First-principles data

CuTaS₃ (space group Pnma, #62) by a photovoltaic cell's simulation (drift-diffusion, with HSE06's gap and AMSET on r2SCAN's bands) => η_cell under solar irradiation 11.37 %, fill factor (FF) under sunlight 69 %, short-circuit current density Jsc normalized to solar irradiance 355 mA/W, open-circuit voltage under solar illumination 0.46 V
BaCdPF (space group P4/nmm, #129) by a photovoltaic cell's simulation (drift-diffusion, with HSE06's gap and AMSET on r2SCAN's bands) => η_cell under solar irradiation 6.9 %, fill factor (FF) under sunlight 78 %, short-circuit current density Jsc normalized to solar irradiance 82 mA/W, open-circuit voltage under solar illumination 1.07 V
Ca₂PbSnTe₄ (space group R3̄m, #166), light: sun, lifetime: 1, gap: HSE06, bands: semilocal by a photovoltaic cell's simulation (drift-diffusion, with HSE06's gap and AMSET on r2SCAN's bands) => η_cell under solar irradiation 12.3 %, open-circuit voltage under solar illumination 0.55 V, short-circuit current density Jsc normalized to solar irradiance 312 mA/W, fill factor (FF) under sunlight 72 %
Ge4SiS6 (space group Cc) by a photovoltaic cell's simulation (drift-diffusion, with HSE06's gap and AMSET on r2SCAN's bands) => η_cell under solar irradiation 8.4 %, fill factor (FF) under sunlight 80 %, short-circuit current density Jsc normalized to solar irradiance 78 mA/W, open-circuit voltage under solar illumination 1.35 V
SbS₂ (space group P2₁, #4) by a photovoltaic cell's simulation (drift-diffusion, with HSE06's gap and AMSET on r2SCAN's bands) => η_cell under solar irradiation 15.2 %, fill factor (FF) under sunlight 80 %, short-circuit current density Jsc normalized to solar irradiance 199 mA/W, open-circuit voltage under solar illumination 0.96 V
BaCd₂P₂ (space group P3̄m1, #164), light: sun, lifetime: 1, gap: HSE06, bands: semilocal by a photovoltaic cell's simulation (drift-diffusion, with HSE06's gap and AMSET on r2SCAN's bands) => η_cell under solar irradiation 18.1 %, open-circuit voltage under solar illumination 0.89 V, short-circuit current density Jsc normalized to solar irradiance 253 mA/W, fill factor (FF) under sunlight 80 %
zinc-blende BP (space group F-43m) by a photovoltaic cell's simulation (drift-diffusion, with HSE06's gap and AMSET on r2SCAN's bands) => η_cell under solar irradiation 0 %
Zn₂SnSiP₄ (space group I4̄, #82) by a photovoltaic cell's simulation (drift-diffusion, with HSE06's gap and AMSET on r2SCAN's bands) => η_cell under solar irradiation 9.6 %, fill factor (FF) under sunlight 81 %, short-circuit current density Jsc normalized to solar irradiance 98 mA/W, open-circuit voltage under solar illumination 1.22 V
CaSb2Te4 (space group R-3m) by a photovoltaic cell's simulation (drift-diffusion, with HSE06's gap and AMSET on r2SCAN's bands) => η_cell under solar irradiation 1.23 %, fill factor (FF) under sunlight 35 %, short-circuit current density Jsc normalized to solar irradiance 502 mA/W, open-circuit voltage under solar illumination 0.07 V
Cd₂SbAs₂Cl (space group C2/c, #15) by a photovoltaic cell's simulation (drift-diffusion, with HSE06's gap and AMSET on r2SCAN's bands) => η_cell under solar irradiation 10.74 %, fill factor (FF) under sunlight 82 %, short-circuit current density Jsc normalized to solar irradiance 124 mA/W, open-circuit voltage under solar illumination 1.05 V
LaIrO3 (space group Pnma) by a photovoltaic cell's simulation (drift-diffusion, with HSE06's gap and AMSET on r2SCAN's bands) => η_cell under solar irradiation 6.25 %, fill factor (FF) under sunlight 83 %, short-circuit current density Jsc normalized to solar irradiance 53 mA/W, open-circuit voltage under solar illumination 1.41 V